{"compound": "orthorhombic AlGa₃AsP₂Sb", "space_group": "Amm2, no. 38", "method": "WC", "remark": "doubtful: it includes the strain energy of another functional's geometry", "E_f [eV per atom]": -0.32}
{"compound": "monoclinic NbTaC₂", "space_group": "C2/m, no. 12", "method": "DFT (PBE)", "cell volume per atom [A^3/atom]": 11.2}